We ran DFT (PBEsol) on Ru3Ni2Cu in C2, No. 5 and found that its mean density of states in a window of roughly ±0.4 eV centred on E_F is 1.263 states/eV per atom.
When a neutral Pd vacancy in Ti8Ru3Pd in P4/mmm (48-atom cell) is calculated with DFT (PBEsol), the mean density of states in a window of roughly ±0.4 eV centred on E_F is 0.963 states/eV per atom.
When a substitutional lithium impurity at the silver site (LiAg) (4-fold site) in Sr2Ag3ZnAl4 in C222, No. 21 (1 in 9) is calculated with r2SCAN+SOC, the mean density of states in a window of roughly ±0.4 eV centred on E_F is 0.434 states/eV per atom.
We ran SOGGA on a neutral vacant ruthenium site (VRu) in Ba3RuN3 in P63/m, No. 176 (28-atom cell) and found that its mean density of states in a window of roughly ±0.4 eV centred on E_F is 0.673 states/eV per atom.
We ran optB88-vdW on CaMg5ZnCu in Imm2 and found that its mean density of states in a window of roughly ±0.4 eV centred on E_F is 0.476 states/eV per atom.
When Y2FeAl4Ga2 in I4/mmm is calculated with DFT (PBEsol), the mean density of states in a window of roughly ±0.4 eV centred on E_F is 0.493 states/eV per atom, the electron spin polarization in an energy window around E_F is -30.55 %, the highest spin magnetic moment among all atomic sites is 1.124 μB, the MAE (positive for easy axis) is 0.005 meV atom⁻¹, the K_u is 0.043 MJ/m³ and the μ_orb of the most magnetic element is 0.054 μB.
When a neutral vacant tin site (VSn) (4-fold site) in Sr2Rh4Sn3Sb in P-4m2, No. 115 (30-atom cell) is calculated with rev-vdW-DF2, the mean density of states in a window of roughly ±0.4 eV centred on E_F is 0.608 states/eV per atom.
When a neutral hafnium-on-aluminum antisite (HfAl) (site 2 of 2) in Hf2ZrIrAu2Al3 in Amm2, No. 38 (36-atom cell) is calculated with OFR2, the mean density of states in a window of roughly ±0.4 eV centred on E_F is 0.495 states/eV per atom.
When a neutral Mo vacancy in Mo3S3I in R-3 (28-atom cell) is calculated with HSE06 hybrid DFT, the mean density of states in a window of roughly ±0.4 eV centred on E_F is 0.236 states/eV per atom.
We ran OFR2 on MoN in P31c, No. 159 and found that its mean density of states in a window of roughly ±0.4 eV centred on E_F is 0.385 states/eV per atom.
When a neutral N vacancy (3-fold site) in SrHf3N4 in P63/mmc (48-atom cell) is calculated with HSE06 hybrid DFT, the mean density of states in a window of roughly ±0.4 eV centred on E_F is 0.228 states/eV per atom.
We ran mBEEF on Sr4MgIn3 in R-3m, No. 166 and found that its mean density of states in a window of roughly ±0.4 eV centred on E_F is 0.596 states/eV per atom.